Calculated properties

transition-state theory on optB88-vdW//r2SCAN+rVV10 gives bis(ethylcyclopentadienyl)ruthenium adsorbed on a full inhibitor layer of (tert-butyl)(dimethylamino)dimethylsilane (bound by SiMe2(tBu)(NMe2) + H* → SiC6H15* + C2H7N; 0.7 per nm²) on methylated amorphous SiO2 (a model of SiOCH), with 2.8 Si-CH3 and 1.4 OH per nm² (1.45 nm² cell) (remark: not checked against measurements; one patch of a glass that a learned potential made; the slab may have a lower form; with estimated vibrations) an Arrhenius Ea for molecular desorption at 250 °C of 0.98 eV, a log10 of the rate coefficient for molecular desorption in s⁻¹ at 150 °C of 6.6, a log10 of the rate coefficient for molecular desorption in s⁻¹ at 250 °C of 8.8 and a log10 of the rate coefficient for molecular desorption in s⁻¹ at 350 °C of 10.3.
transition-state theory on HSE06-D3(BJ)//r2SCAN+rVV10 gives methoxo(methyl)bis(methylcyclopentadienyl)hafnium adsorbed on a full inhibitor layer of acetic acid (bound by AcOH + NH2* → C2H3O2* + NH3; 4.3 per nm²) on amorphous Si3N4 with 4.3 NH2 and 4.3 NH per nm² (1.16 nm² cell) (remark: not checked against measurements; one patch of a glass that a learned potential made; the slab has a lower form; with estimated vibrations) an Arrhenius Ea for molecular desorption at 250 °C of 0.76 eV, a log10 of the rate coefficient for molecular desorption in s⁻¹ at 150 °C of 9.7, a log10 of the rate coefficient for molecular desorption in s⁻¹ at 250 °C of 11.5 and a log10 of the rate coefficient for molecular desorption in s⁻¹ at 350 °C of 12.6.